{"formula": "hydrogenated amorphous silicon carbide (SiC:H) with 42% H (modelled as Si40C44H60)", "case": "reaction Si-C + HF → Si-F + H-C of one molecule with one Si-C bond, at one 1.9 Å bond picked for a low transition state, with the attacked Si bonded to 4 C, and the leaving C to 4 Si at angles of 86°, 121° and 122° to the bond, in the product", "xc": "r2SCAN+rVV10", "remark": "the glass is a bond-switching model", "distance from the attacked Si to the leaving C [Å]": 2.63, "distance from the attacked Si to the molecule's F [Å]": 1.71, "distance from the molecule's F to the transferred H [Å]": 1.59, "distance from the leaving C to the transferred H [Å]": 1.08}